Calculated properties

Crystal; Symmetry; Method; Remark; Density of states within about 0.2 eV of the Fermi energy [states/eV per atom]
tetragonal Ge5Sn; I-4m2, #119; SCAN; doubtful; 0.028